{"formula": "4H-SiC", "sg": "P6_3mc", "case": "Si-site B next to Si-site Ga, 4H polytype, charge -1, spin 1/2, on the hexagonal site of Si and the hexagonal site of Si, about C1 symmetry, nucleus: Ga with 4 C at 1.98 to 2.15 Å, part of the defect, 2.15 Å from the atom with the most spin", "xc": "HSE06", "remark": "the isotropic part lacks core polarization", "A_iso(⁶⁹Ga) [MHz]": -129, "dipolar hyperfine coupling T(⁶⁹Ga) (A∥ = A_iso + 2T) [MHz]": 41.4}